At the r²SCAN level, an interstitial O2 molecule in amorphous Ga-Zn oxide (Ga:Zn = 1:5) (charge -1, as a superoxide ion, with O bonded to Zn at 1.99 Å, and O bonded to Zn at 2.12 Å) (remark: a learned potential made the glass) shows a O-O bond length of 1.328 Å, a highest harmonic wavenumber of the defect's atoms, with the host held of 1171 cm-1 and a mean Bader charge of that O of -0.42 e.